{"compound": "rhombohedral V15NiSi8O56", "space_group": "R3", "method": "HSEsol", "remark": "the magnetic order is undecided", "net spin moment [Bohr magnetons per atom]": 0.06}
{"compound": "monoclinic W2Ca2N5", "space_group": "C2/m", "method": "r²SCAN", "net spin moment [Bohr magnetons per atom]": 0.00}
{"compound": "Tb3AlC", "space_group": "Pm-3m", "method": "r²SCAN", "remark": "4f moments left out", "net spin moment [Bohr magnetons per atom]": 0.00}
{"compound": "hexagonal VTiSiC", "space_group": "P-6m2", "method": "r²SCAN", "remark": "the magnetic order is undecided", "net spin moment [Bohr magnetons per atom]": 0.00}
{"compound": "triclinic C18F16", "space_group": "P-1", "method": "r2SCAN+rVV10", "net spin moment [Bohr magnetons per atom]": 0.00}
{"compound": "orthorhombic barium metaniobate", "space_group": "C222_1", "method": "HSE", "net spin moment [Bohr magnetons per atom]": 0.00}
{"compound": "rhombohedral Lu2CSe", "space_group": "R-3m", "method": "r²SCAN", "net spin moment [Bohr magnetons per atom]": 0.00}
{"compound": "triclinic ordered Ga1.75Al0.25O3", "space_group": "P-1", "method": "HSE", "net spin moment [Bohr magnetons per atom]": 0.00}
{"compound": "trigonal MnCeTeO6", "space_group": "P-31c", "method": "r2SCAN+U", "net spin moment [Bohr magnetons per atom]": 0.56}
{"compound": "monoclinic HfY3O6", "space_group": "P2_1/m", "method": "GGA-PBEsol", "net spin moment [Bohr magnetons per atom]": 0.00}
{"compound": "tetragonal Au4ZrSc", "space_group": "P4/mmm", "method": "r²SCAN", "net spin moment [Bohr magnetons per atom]": 0.00}
{"compound": "trigonal AlGeTe3", "space_group": "P-31m", "method": "HSE06+D3", "net spin moment [Bohr magnetons per atom]": 0.00}
{"compound": "monoclinic SnZnAg2Se3S", "space_group": "Cm", "method": "r2SCAN+rVV10", "net spin moment [Bohr magnetons per atom]": 0.00}
{"compound": "tetragonal Pd2La5Sb", "space_group": "I4/mcm", "method": "r²SCAN", "remark": "the magnetic order is undecided", "net spin moment [Bohr magnetons per atom]": 0.11}
{"compound": "B4 zinc monoxide", "method": "r2SCAN+rVV10", "net spin moment [Bohr magnetons per atom]": 0.00, "experimental value": "ZnO (P63mc): saturation moment per atom = 0.0045 μB (298 K, defect-induced, 480 nm sputtered oxygen-tuned film; thicker films diamagnetic, SQUID magnetometry)"}
{"compound": "monoclinic Cd16Hg8Mg8Se31S", "space_group": "Cm", "method": "HSEsol", "net spin moment [Bohr magnetons per atom]": 0.00}
{"compound": "spinel zinc indate", "space_group": "Fd-3m", "method": "r²SCAN", "net spin moment [Bohr magnetons per atom]": 0.00}
{"compound": "triclinic Sc4Nb4TeO48P8S3", "space_group": "P1", "method": "r2SCANh", "net spin moment [Bohr magnetons per atom]": 0.00}
{"compound": "rhombohedral HoSbTe3", "space_group": "R3m", "method": "r2SCAN+D4", "remark": "4f moments left out", "net spin moment [Bohr magnetons per atom]": 0.00}
{"compound": "tetragonal AgTi2", "space_group": "I4/mmm", "method": "r²SCAN", "net spin moment [Bohr magnetons per atom]": 0.00}
{"compound": "tetragonal Al7Ag16SbB8O32", "space_group": "I-4", "method": "HSE", "net spin moment [Bohr magnetons per atom]": 0.00}
{"compound": "tetragonal Ga2AgLiTe4", "space_group": "I-4", "method": "HSE", "net spin moment [Bohr magnetons per atom]": 0.00}
{"compound": "Ti2Cr2C3", "space_group": "R-3m", "method": "r²SCAN", "net spin moment [Bohr magnetons per atom]": 0.00}
{"compound": "monoclinic potassium tetrachromate", "space_group": "Pc", "method": "r2SCAN+U", "net spin moment [Bohr magnetons per atom]": 0.00}